Computed values

Crystal, System, Method, Remark, Result
clean tungsten (110) surface, "HfCl4 adsorbed on a full inhibitor layer of 1,2-ethanedithiol (bound by ethanedithiol → C2H5S2* + ½ H2; 3.4 per nm²), simulation cell cross-section 1.48 nm²", r2SCAN+rVV10, it binds more strongly between the inhibitors, shortest distance from the molecule's Cl to an inhibitor's H 2.57 Å; shortest distance from the molecule's Hf to an inhibitor's S 3.01 Å; height of the precursor's Hf above the undisturbed layer's top heavy atom 1.3 Å; net Bader charge of the adsorbed molecule -0.15 e
clean ruthenium (101̄0) surface, "MoCl5 adsorbed on a full inhibitor layer of aniline (bound by aniline → C6H6N* + ½ H2; 3.3 per nm²), simulation cell cross-section 0.92 nm²", r2SCAN+rVV10, "r2SCAN+rVV10's magnetism here may be an artefact; the adsorbed precursor is ionized, so this holds only at about one per cell", shortest distance from the molecule's Cl to an inhibitor's H 2.59 Å; height of the precursor's Mo above the undisturbed layer's top heavy atom 0.7 Å; net Bader charge of the adsorbed molecule -0.84 e
bare TiN(100), "MoCl5 adsorbed on a full inhibitor layer of benzoic acid (bound by PhCOOH → C7H5O2* + ½ H2; 5.6 per nm²), less one molecule per cell,, 1.78 nm² cell", r2SCAN+rVV10, "the adsorbed precursor is ionized, so this holds only at about one per cell", shortest distance from the molecule's Cl to an inhibitor's H 2.70 Å; height of the precursor's Mo above the undisturbed layer's top heavy atom 3.2 Å; net Bader charge of the adsorbed molecule -0.83 e
amorphous SiO₂ surface bearing 4.1 OH groups per nm², "HfCl4 adsorbed on a full inhibitor layer of phenylphosphonic acid (bound by PhPO3H2 + OH* → PC6H6O3* + H2O; 3.4 per nm²), simulation cell cross-section 1.45 nm²", r2SCAN+rVV10, one patch of a glass that a learned potential made; the slab has a lower form, shortest distance from the molecule's Cl to an inhibitor's H 2.01 Å; shortest distance from the molecule's Hf to an inhibitor's O 2.11 Å; net Bader charge of the adsorbed molecule -0.09 e
β-Si₃N₄(0001) with surface group densities of 6.0 nm⁻² (OH) and 6.0 nm⁻² (NH), "MoCl5 adsorbed on a full inhibitor layer of bis(dimethylamino)dimethylsilane (bound by SiMe2(NMe2)2 + H* → SiC4H12N* + C2H7N; 2.0 per nm²), simulation cell cross-section 1.50 nm²", r2SCAN+rVV10, the slab has a lower form, shortest distance from the molecule's Cl to an inhibitor's H 2.63 Å; height of the precursor's Mo above the undisturbed layer's top heavy atom 3.0 Å; net Bader charge of the adsorbed molecule -0.37 e
bare Co(0001), "MoCl5 adsorbed on a full inhibitor layer of butanethiol (bound by BuSH → C4H9S* + ½ H2; 6.1 per nm²), 1.47 nm² cell", r2SCAN+rVV10, "the adsorbed precursor is ionized, so this holds only at about one per cell", shortest distance from the molecule's Cl to an inhibitor's H 2.83 Å; height of the precursor's Mo above the undisturbed layer's top heavy atom 3.5 Å; net Bader charge of the adsorbed molecule -0.55 e